r²SCAN gives a neutral vacant cobalt site in erbium cobalt carbide ErCoC<sub>2</sub> (Amm2, No. 38) (at the Co-rich extreme) a formation energy of the unrelaxed defect of 1.80 eV and a ΔM<sub>tot</sub> (excluding 4f moments) of 0.0 Bohr magnetons. r²SCAN predicts that a neutral Zn vacancy in Zn2SnO4 (Cmmm) (Zn-rich) (remark: Another defect let the crystal relax to a form that is 15 meV per atom lower, so the crystal is unstable at 0 K, and these numbers are for the undistorted form) has a formation energy of the unrelaxed defect of 6.44 eV and a ΔM<sub>tot</sub> of 0.1 Bohr magnetons. r²SCAN predicts that a neutral vacant copper site in L10 CuNi (at the Cu-rich extreme) has a formation energy of the unrelaxed defect of 1.67 eV and a ΔM<sub>tot</sub> of 1 Bohr magnetons. r²SCAN gives a neutral vacant copper site in Cu<sub>7</sub>Ag intermetallic (Fm-3m, No. 225) (Wyckoff position 24d at (0, 0.25, 0.25), in the Cu-rich limit) a formation energy of the unrelaxed defect of 1.03 eV and a ΔM<sub>tot</sub> of 0.0 Bohr magnetons. r²SCAN gives a neutral vacant oxygen site in M'-TaYO<sub>4</sub> (Wyckoff site 4g, x = 0.27, y = 0.44, z = 0.99, oxygen-rich environment) a formation energy of the unrelaxed defect of 6.45 eV and a ΔM<sub>tot</sub> of 0.0 Bohr magnetons. r2SCAN+rVV10 gives a neutral vacant oxygen site in C<sub>22</sub>H<sub>24</sub>N<sub>4</sub>NiO<sub>8</sub> (P-1, No. 2) (2i, frac. coords. 0.16 0.53 0.09, μ_O at the O-rich limit) a formation energy of the unrelaxed defect of 6.38 eV and a ΔM<sub>tot</sub> of 0.0 Bohr magnetons. r²SCAN gives a neutral vacant selenium site in 2H-ZnSe (at the Se-rich extreme) a formation energy of the unrelaxed defect of 4.60 eV and a ΔM<sub>tot</sub> of 0.0 Bohr magnetons. r²SCAN predicts that a neutral vacant rhodium site in CeRh<sub>3</sub> intermetallic (Pm-3m, No. 221) (at the Rh-rich extreme) has a formation energy of the unrelaxed defect of 1.51 eV and a ΔM<sub>tot</sub> of 0.0 Bohr magnetons. r²SCAN gives a neutral Nb vacancy in Nb2FeNi3 (P63/mmc) (Nb-rich) a formation energy of the unrelaxed defect of 2.62 eV and a ΔM<sub>tot</sub> of -1.1 Bohr magnetons. r²SCAN gives a neutral vacant fluorine site in Sr<sub>3</sub>SeF<sub>3</sub> (R-3, No. 148) (at the F-rich extreme) a formation energy of the unrelaxed defect of 6.52 eV and a ΔM<sub>tot</sub> of 1 Bohr magnetons. r²SCAN gives a neutral Ga vacancy in SrPd5Ga2 (Immm) (Ga-rich) a formation energy of the unrelaxed defect of 2.49 eV and a ΔM<sub>tot</sub> of 0.0 Bohr magnetons. r²SCAN gives a neutral vacant aluminum site in AuAl intermetallic (P2<sub>1</sub>/m, No. 11) (2e (0.55, 0.25, 0.32), Al-rich environment) a formation energy of the unrelaxed defect of 1.28 eV. r²SCAN predicts that a neutral vacant platinum site in platinum silicide Pt<sub>6</sub>Si<sub>5</sub> (P2<sub>1</sub>/m, No. 11) (2e (0.01, 0.25, 0.28), Pt-rich environment) has a formation energy of the unrelaxed defect of 2.19 eV and a ΔM<sub>tot</sub> of 0.0 Bohr magnetons. r²SCAN predicts that a neutral Co vacancy in BaCo2Ge2 (I4/mmm) (Co-rich) has a formation energy of the unrelaxed defect of 1.01 eV and a ΔM<sub>tot</sub> of 0.8 Bohr magnetons. r²SCAN predicts that a neutral vacant niobium site in niobium ruthenium boride NbRuB (Pmma, No. 51) (4i, frac. coords. 0.04 0 0.78, μ_Nb at the Nb-rich limit) has a formation energy of the unrelaxed defect of 3.44 eV and a ΔM<sub>tot</sub> of 0.0 Bohr magnetons. r²SCAN gives a neutral vacant barium site in barium niobium oxide BaNb<sub>4</sub>O<sub>6</sub> (P4/mmm, No. 123) (at the Ba-rich extreme) a formation energy of the unrelaxed defect of 4.98 eV and a ΔM<sub>tot</sub> of 0.0 Bohr magnetons. r²SCAN predicts that a neutral vacant nickel site in calcium nickel germanide CaNiGe<sub>2</sub> (Cmcm, No. 63) (at the Ni-rich extreme) has a formation energy of the unrelaxed defect of 1.29 eV and a ΔM<sub>tot</sub> of 0.0 Bohr magnetons. r2SCAN+rVV10 gives a neutral Na vacancy in Na2PaBr6 (P42/mnm) (Na-rich) a formation energy of the unrelaxed defect of 2.74 eV and a ΔM<sub>tot</sub> of -1 Bohr magnetons. r²SCAN predicts that a neutral vacant copper site in gadolinium copper oxide GdCuO<sub>2</sub> (P6<sub>3</sub>/mmc, No. 194) (at the Cu-rich extreme) has a formation energy of the unrelaxed defect of 2.30 eV. r²SCAN predicts that a neutral vacant magnesium site in magnesium zinc palladium fluoride MgZnPdF<sub>6</sub> (P-31c, No. 163) (at the Mg-rich extreme) has a formation energy of the unrelaxed defect of 11.67 eV and a ΔM<sub>tot</sub> of 2 Bohr magnetons. r2SCAN+rVV10 predicts that a neutral vacant tantalum site in tantalum telluride Ta<sub>2</sub>Te (P4/nmm, No. 129) (Ta-rich growth conditions, 2c site at fractional coordinates (0.25, 0.25, 0.79)) has a formation energy of the unrelaxed defect of 1.68 eV and a ΔM<sub>tot</sub> of 0.0 Bohr magnetons. r²SCAN predicts that a neutral O vacancy in La2ZnPtO6 (P21/c) (site 4e at 0.26 0.7 0.05, O-rich) has a formation energy of the unrelaxed defect of 4.02 eV and a ΔM<sub>tot</sub> of 0.0 Bohr magnetons. r²SCAN gives a neutral Ga vacancy in defect chalcopyrite ZnGa2Se4 (I-4) (site 2c at 0 0.5 0.25, Ga-rich) a formation energy of the unrelaxed defect of 4.75 eV and a ΔM<sub>tot</sub> of 1 Bohr magnetons. r²SCAN gives a neutral Cs vacancy in CsPb (I41/acd) (site 16f at 0.12 0.37 0.12, Cs-rich) a formation energy of the unrelaxed defect of 1.41 eV. r²SCAN predicts that a neutral vacant magnesium site in MgCu4Sn-type Ni<sub>4</sub>MgLa (at the Mg-rich extreme) has a formation energy of the unrelaxed defect of 1.62 eV and a ΔM<sub>tot</sub> of 0.0 Bohr magnetons. r²SCAN predicts that a neutral vacant carbon site in Hf<sub>3</sub>ScC<sub>2</sub>S<sub>2</sub> (P3m1, No. 156) (1c site (2/3, 1/3, 0.9), C-rich conditions) has a formation energy of the unrelaxed defect of 3.34 eV and a ΔM<sub>tot</sub> of 0.0 Bohr magnetons. r2SCAN+rVV10 gives a neutral vacant antimony site in In<sub>2</sub>SbAs (I-42d, No. 122) (at the Sb-rich extreme) a formation energy of the unrelaxed defect of 2.70 eV. r²SCAN predicts that a neutral vacant aluminum site in L21 AlZrCu<sub>2</sub> (at the Al-rich extreme) (remark: ends as Cu on Al's site beside a vacancy of Cu) has a formation energy of the unrelaxed defect of 3.11 eV and a ΔM<sub>tot</sub> of 0.0 Bohr magnetons. r²SCAN gives a neutral C vacancy in Zr3Zn3C (Fd-3m) (C-rich) a formation energy of the unrelaxed defect of 2.58 eV and a ΔM<sub>tot</sub> of 0.0 Bohr magnetons. r²SCAN predicts that a neutral Zn vacancy in NbZn16 (Cmcm) (site 8g at 0.16 0.64 0.25, Zn-rich) has a formation energy of the unrelaxed defect of 0.69 eV and a ΔM<sub>tot</sub> of 0.0 Bohr magnetons. r²SCAN gives a neutral vacant oxygen site in scheelite NbLaO<sub>4</sub> (at the O-rich extreme) a formation energy of the unrelaxed defect of 6.38 eV and a ΔM<sub>tot</sub> of 0.0 Bohr magnetons. r²SCAN predicts that a neutral vacant oxygen site in VNa<sub>3</sub>O<sub>3</sub>S (R3c, No. 161) (at the O-rich extreme) has a formation energy of the unrelaxed defect of 5.72 eV and a ΔM<sub>tot</sub> of 0.0 Bohr magnetons.